Computed values

Task: estimate the r²SCAN result for the (3-2-12) surface of Y3IrPd3 [R-3].
Answer: electron work function 3.47 eV